Simulation summary

hafnium(IV) carbide (space group Fm-3m), Fe-on-Hf substitution (Fe_Hf) | r2SCAN meta-GGA (remark: not checked against measurements) | Fe impurity formation energy, referenced to bulk Fe and bulk Hf 5.21 eV
single titanium adatom on a bare InAs(110) surface | DFT (PBEsol) (remark: the same calculation in r2SCAN+rVV10 missed its lab check on barriers; the adatom is metastable, as it's lower once it enters or rearranges the surface; it may sink or react before it hops; it lies within the top layers, so is no ordinary adatom; functionals disagree on its spin) | hopping diffusion barrier E_hop along the lowest-barrier direction 1.850 eV
InGaZnO4 (space group P2/m), Ga on Zn's site next to a vacancy of In, with its cations ordered, on the In site with 6 O neighbours at a mean 2.19 Å, net spin 1 μB at charge -1 and 0 μB at charge -2 | DD-r2SCAN + one-dimensional multiphonon theory with HSE06 coupling (remark: from an extrapolated curve; such values missed their lab check badly, and real capture can be far faster) | σp(T = 300 K) for direct multiphonon capture of a hole at a defect of charge -2 4.1e-15 cm²
Hf(NH₃)Cl* → HfCl* + NH₃* on Hf/N-terminated HfN(100) | harmonic transition-state theory on rev-vdW-DF2 (remark: this method missed its lab check on barriers; the saddle is mainly another motion than the bond's breaking) | log10 of the forward rate constant in s⁻¹ at 200 °C 6.7 | log10 of the forward rate constant in s⁻¹ at 300 °C 7.7 | log10 of the forward rate constant in s⁻¹ at 400 °C 8.4 | log10 of the backward rate constant in site⁻¹ s⁻¹ at 300 °C and unit coverages 8.8
clean monoclinic HfO₂(-111) slab, surface Hf atom (bonded to 6 O, and to N of the adsorbate; 0.8 Å below the adsorbate-free surface's top heavy atom; one of 2 alike) beside intact adsorbed SiH2(NHtBu)2, surface coverage 0.76 nm⁻² | PBEsol ΔSCF on r2SCAN+rVV10 geometries (remark: its lab check passed, but had no case like this; its calibration, in a metal, may not carry over; at best metastable, as a reacted form is lower; less sure for a transition metal in a compound) | EB(Hf 4f7/2) (adsorbate-free surface E_vac = 0, calibrated to one experimental line) 21.20 eV
reaction Pt(CH3)2(cod)* + O* → Pt(cyclo[CH2CH2CHCHCH2CHCHCH])(CH3)2* + OH* on Pt(111), cod: 1,5-cyclooctadiene | RPBE//rev-vdW-DF2 (remark: this method puts whole depositions too far uphill; an adsorbate's ring lies on the surface, and has nearly left its metal) | ΔE_rxn (species adsorbed separately) -0.39 eV
N₂H₄* → 2 NH₂* on acac-precovered Mo(321) (1.8 acac/nm²), 1.67 nm² cell, acac: acetylacetonate | rev-vdW-DF2 (remark: not checked against measurements; the layer has a lower arrangement that the search missed) | ΔE_rxn (species adsorbed separately) -3.46 eV
dissociative electron attachment to gas-phase HfCl₄(CO) yielding Cl⁻ and HfCl₃(CO) | CCSD(T)//ωB97X-D3(BJ) (remark: not checked against measurements) | thermodynamic threshold energy at 0 K 1.26 eV
alpha-quartz silicon(IV) oxide (space group P3₂21), S–Sn complex (S_O–Sn_Si), charge +1, spin 1/2, about C1 symmetry, nucleus: O with 2 Si at 1.62 Å, 3.3 Å from the atom with the most spin | r2SCAN on HSE06 geometries | quadrupolar coupling constant χ of oxygen-17 -4.94 MHz | Voronoi atomic spin population ρ 0.017 electrons
gallium mononitride, B–Mn complex (B_Ga–Mn_Ga), charge 0, C1 symmetry, local vibrational mode: the 7th highest of 9, in a phonon gap | r2SCAN meta-GGA | fractional contribution to the kinetic energy of the mode from one nitrogen atom located 1.62 Å from the defect boron 0.06 | fraction of the mode's kinetic energy on a nearby Mn atom 0.04
substitutional Ru at the Ti site 0.8 Å below the Si/Ti-terminated TiSi(210) surface, cell axes ordered b < c < a | BEEF-vdW on rescaled rev-vdW-DF2 geometries (remark: the same calculation in rev-vdW-DF2 missed its lab check on pure metals) | Ru-for-Ti substitution energy vs. solid ruthenium and titanium 0.64 eV | E_seg (vs. equivalent site 5.1 Å deep, negative when this site is preferred) -0.60 eV
indium monophosphide, O–P complex (O_P–P_In), charge +3, C3v symmetry, atom: the defect's O, with 1 P as neighbours | r2SCAN meta-GGA | highest single-atom vibrational wavenumber with all other atoms frozen 877 1/cm | single-atom vibrational frequency along the axis of intermediate stiffness with all other atoms frozen 224 1/cm | ν̃_E (softest axis, all other atoms fixed) 224 1/cm
A-lanthanum sesquioxide, Al–F complex (Al_La–F_O), charge +1, at a 6-fold site of O, Cs symmetry, local vibrational mode: the 3rd highest of 4, mostly of atoms other than the defect's Al and F | r2SCAN meta-GGA (remark: its lab check passed, but had no case like this) | ω_harm 657 1/cm | ω_harm (70-site cell, 1 k-point) 663 1/cm | harmonic vibrational frequency with ¹⁸O substituted for ¹⁶O at an O site 1.81 Å from the defect Al atom 644 1/cm
a-InGaZnO (In:Ga:Zn = 3:2:1), Ga atom (bonded to 4 O at 1.84 to 1.88 Å), quenched, defect-free, sample ID 5 | LAK on r2SCAN geometries (remark: such values missed their lab check; a learned potential made the glass) | ⁷¹Ga quadrupole coupling constant (C_Q) 10.0 MHz
a-GaZnO (Ga:Zn = 1:2), O atom (bonded to 1 Ga and 2 Zn at 1.85 to 1.94 Å), quenched, defect-free, sample ID 7 | LAK on r2SCAN geometries (remark: such values missed their lab check; a learned potential made the glass) | ¹⁷O QCC (C_Q) 4.82 MHz
pristine (101) face of TiO₂ in the anatase structure, ordered monolayer of the carboxylic acid C13H23F3O2 (R-COOH → RCOO* + H*, R = 12,12,12-trifluorododecyl, H* on a surface anion), molecular coverage 3.88 nm⁻², 3 per periodic cell | optB88-vdW on rev-vdW-DF2 geometries (remark: this kind of calculation missed its lab check; such changes were mostly too negative; protons moved, so the layer isn't quite the equation's product) | work function change upon coating (vacuum level shift, no band bending) -0.28 eV